rSCAN predicts that SrYCuSeTe2 [Cmcm] (remark: doubtful: it includes the strain energy of another functional's geometry) has a ΔHf of -1.53 eV/atom.
PBEsol predicts that AlFeRuTi [F4̄3m] has a ΔHf of -0.60 eV/atom.
PBEsol predicts that LaB2C2 [P4/mbm] has a ΔHf of -0.48 eV/atom.
r2SCAN+rVV10 predicts that ReMoS₄ [Pmmn] (remark: doubtful: it includes the strain energy of another functional's geometry) has a ΔHf of -0.74 eV/atom.
r2SCAN gives AlCa₂F₈ [C2/m] a ΔHf of -3.65 eV/atom.
r2SCAN predicts that In5AlP4Sb2 [Cm] has a ΔHf of -0.31 eV/atom.
HSE06 gives SnHgPb₂TeSe₃ [Pm] (remark: doubtful: it includes the strain energy of another functional's geometry) a ΔHf of -0.39 eV/atom.
HSE06 predicts that W5Mo4 [I4/mmm] (remark: doubtful: it includes the strain energy of another functional's geometry) has a ΔHf of 0.00 eV/atom.
PET-MAD-S 1.6 (machine-learned potential) gives Al₅YN₆ [P2/m] a ΔHf of -1.39 eV/atom.
PBEsol predicts that Sn₂Ga₂In₃ [C2/m] has a ΔHf of 0.01 eV/atom.
r2SCAN gives PtTiSr₂O₆ [I4/m] a ΔHf of -2.60 eV/atom.
r2SCAN gives In₂Sc₆N [Fm3̄m] a ΔHf of -0.85 eV/atom.
MS1 gives InCuNi₂ [I4/mmm] (remark: doubtful: it includes the strain energy of another functional's geometry) a ΔHf of -0.05 eV/atom.
r2SCAN+D3(BJ)-ATM predicts that TaZrSrBaO₆ [F4̄3m] has a ΔHf of -3.39 eV/atom.
PET-MAD-S 1.6 (machine-learned potential) predicts that ZrTi2SnSe8 [P2/m] (remark: doubtful: it includes the strain energy of another functional's geometry) has a ΔHf of -1.11 eV/atom.
r2SCAN gives lead(IV) sulfide (PbS₂) [Pa3̄] a ΔHf of -0.41 eV/atom.
LDA predicts that Pd₂ScLa [P4/mmm] (remark: doubtful: it includes the strain energy of another functional's geometry) has a ΔHf of -0.76 eV/atom.
r2SCAN predicts that In₄CdAs₄Se [R3m] has a ΔHf of -0.46 eV/atom.
r2SCAN+rVV10 gives Ca2Cu3 [P-3m1] a ΔHf of -0.05 eV/atom.
mBEEF gives ZnCaBaAs₂ [Cmc2₁] (remark: doubtful: it includes the strain energy of another functional's geometry) a ΔHf of -1.12 eV/atom.
r2SCAN predicts that Sn₂Sc₆S [P3̄m1] has a ΔHf of -0.83 eV/atom.
r2SCAN+rVV10 gives Lu3TeSe2H3 [R32] (remark: doubtful: it includes the strain energy of another functional's geometry) a ΔHf of -1.45 eV/atom.
r2SCAN gives Ru₅Sc₆Ge [Immm] a ΔHf of -0.68 eV/atom.
r2SCAN predicts that W₄Mo₂TaNb₂ [C2/m] has a ΔHf of -0.08 eV/atom.
HSE06 gives Sr2ZnPBi [P21/m] a ΔHf of -0.94 eV/atom.
PET-OMat-S (machine-learned potential) predicts that MnFeCo4Ni8 [Cm] has a ΔHf of 0.01 eV/atom.
MACE-MPA-0 (machine-learned potential) gives In₂ZnCu₂Se₄S [Cm] a ΔHf of -0.51 eV/atom.
PET-OMat-S (machine-learned potential) predicts that CaNi2In2 [C2/m] has a ΔHf of -0.27 eV/atom.
PET-OMAD-S (machine-learned potential) gives V3W [Cmcm] a ΔHf of -0.05 eV/atom.
PET-MAD-S 1.6 (machine-learned potential) predicts that CdZn₃Se₄ [Amm2] has a ΔHf of -0.77 eV/atom.
SG4 predicts that Ti2TaCu6 [P6/mmm] (remark: doubtful: it includes the strain energy of another functional's geometry) has a ΔHf of -0.07 eV/atom.
HSE06 predicts that Ga₃Nb₄Ta [I4/mcm] (remark: doubtful: it includes the strain energy of another functional's geometry) has a ΔHf of -0.42 eV/atom.